First-principles data

crystal & symmetry & method & result \\
\hline
HfAuZn intermetallic & P63/mmc, No. 194 & r2SCAN meta-GGA & unsigned quadrupole coupling constant (QCC) of Au 145 MHz; maximum gold nuclear quadrupole resonance (NQR) frequency 72.3 MHz \\
SrAuVTe3 & P21/m & r²SCAN+rVV10 & unsigned quadrupole coupling constant (QCC) of Au 118 MHz; maximum gold nuclear quadrupole resonance (NQR) frequency 62.8 MHz \\
Sc8PdAu2 intermetallic & C2/m, No. 12 & r2SCAN meta-GGA & unsigned quadrupole coupling constant (QCC) of Au 246 MHz; maximum gold nuclear quadrupole resonance (NQR) frequency 125 MHz \\
La2Pt3AuSb4 (lanthanum platinum gold antimonide) & P-4m2, No. 115 & r2SCAN meta-GGA & unsigned quadrupole coupling constant (QCC) of Au 166 MHz; maximum gold nuclear quadrupole resonance (NQR) frequency 83.1 MHz \\
Ba2IrPt3Sn4 intermetallic & P-4m2, No. 115 & r2SCAN meta-GGA & unsigned quadrupole coupling constant (QCC) of Ir 38.0 MHz; maximum iridium nuclear quadrupole resonance (NQR) frequency 19.0 MHz \\
Mg2Ir2PdZn5 & P4/mbm & r2SCAN meta-GGA & unsigned quadrupole coupling constant (QCC) of Ir 185 MHz; maximum iridium nuclear quadrupole resonance (NQR) frequency 95.3 MHz \\
MgOsO4 (magnesium osmium oxide) & Cmmm, No. 65 & r2SCAN meta-GGA & unsigned quadrupole coupling constant (QCC) of Os 183 MHz; maximum osmium nuclear quadrupole resonance (NQR) frequency 92.0 MHz \\
Na2Hg2IrO6 (sodium mercury iridium oxide) & C2/m, No. 12 & r2SCAN meta-GGA & unsigned quadrupole coupling constant (QCC) of Hg 598 MHz; maximum mercury nuclear quadrupole resonance (NQR) frequency 300 MHz; zz component of the Ir electric-field-gradient tensor in its principal axis system -47.8 ×10²¹ V/m²; EFG asymmetry (Ir) 0.10; unsigned quadrupole coupling constant (QCC) of Ir 942 MHz; maximum iridium nuclear quadrupole resonance (NQR) frequency 472 MHz \\
Y3Pt2AuZn3 intermetallic & P-62m, No. 189 & r2SCAN meta-GGA & unsigned quadrupole coupling constant (QCC) of Au 78.5 MHz; maximum gold nuclear quadrupole resonance (NQR) frequency 39.2 MHz \\
PdAuGa4 intermetallic & P4/mmm, No. 123 & r2SCAN meta-GGA & unsigned quadrupole coupling constant (QCC) of Au 39.0 MHz; maximum gold nuclear quadrupole resonance (NQR) frequency 19.5 MHz \\
K2CaHgCl6 (potassium calcium mercury chloride) & R3, No. 146 & r²SCAN+rVV10 & unsigned quadrupole coupling constant (QCC) of Hg 29.3 MHz; maximum mercury nuclear quadrupole resonance (NQR) frequency 14.7 MHz \\
BaHgSnSe4 (barium mercury tin selenide) & Ama2, No. 40 & r²SCAN+rVV10 & unsigned quadrupole coupling constant (QCC) of Hg 229 MHz; maximum mercury nuclear quadrupole resonance (NQR) frequency 129 MHz \\